Q: What does LDA give for a neutral Sb-site vacancy (VSb) in In2AlSbAs2 (space group P3m1) (supercell size: 24 atoms, reference: pure elements) (remark: doubtful: it includes the strain energy of another functional's geometry)?
A: The defect formation energy is 1.94 eV.

Task: estimate the SevenNet-0 (machine-learned potential) result for a neutral Ga-site vacancy (VGa) in Ti2GaC MAX phase (space group P6_3/mmc) (supercell size: 32 atoms, reference: pure elements).
Answer: defect formation energy 1.94 eV

Task: estimate the r²SCAN result for a neutral Bi-site vacancy (VBi) (site 1 of 2) in GeBi4Te7 (space group P-3m1) (supercell size: 36 atoms, reference: pure elements) (remark: doubtful: it includes the strain energy of another functional's geometry).
Answer: defect formation energy 2.73 eV

Task: estimate the PET-OMAD-S (machine-learned potential) result for a neutral N-site vacancy (VN) in In4P3N (space group P-43m) (supercell size: 32 atoms, reference: pure elements).
Answer: defect formation energy 1.02 eV

Task: estimate the optB88-vdW result for a neutral Ti vacancy in HfZrTiN3 (space group P3m1) (24-atom cell, from the pure elements) (remark: doubtful: it includes the strain energy of another functional's geometry).
Answer: defect formation energy 3.21 eV

Q: What does PET-OMat-S (machine-learned potential) give for a neutral Mo antisite on the Nb site (MoNb) in NbMoN2 (space group P-6m2) (supercell size: 36 atoms, reference: pure elements)?
A: The defect formation energy is 1.37 eV.

Task: estimate the PET-OMAD-S (machine-learned potential) result for a neutral Cl vacancy (next to 1 Ge and 1 Hg) in Cs2HgGeCl6 (space group Amm2) (30-atom cell, from the pure elements).
Answer: defect formation energy 1.64 eV

Q: What does GGA-PBE give for neutral interstitial Li (Li_i) in wurtzite zinc monosulfide (36-atom supercell, Zn-rich conditions)?
A: The defect formation energy is 0.96 eV.

Q: What does MACE-MPA-0 (machine-learned potential) give for a neutral S-site vacancy (VS) (site 4 of 4) in CsSb2S4 (space group P-1) (supercell size: 28 atoms, reference: pure elements)?
A: The defect formation energy is 1.30 eV.

Task: estimate the LDA result for a neutral Ge-on-S antisite (next to 1 Ge and 2 Sn) in SnGe3S2Se2 (space group Pm) (32-atom cell, from the pure elements) (remark: doubtful: it includes the strain energy of another functional's geometry).
Answer: defect formation energy 2.54 eV

Q: What does RPBE give for a neutral N interstitial in Li2Sb2Se3S (space group P1) (32-atom cell, from the pure elements) (remark: doubtful: it includes the strain energy of another functional's geometry)?
A: The defect formation energy is 2.49 eV.

Q: What does LDA give for a neutral P-on-Al antisite in zinc-blende AlP (space group F-43m) (54-atom cell, P-rich) (remark: doubtful: it includes the strain energy of another functional's geometry)?
A: The defect formation energy is 1.68 eV.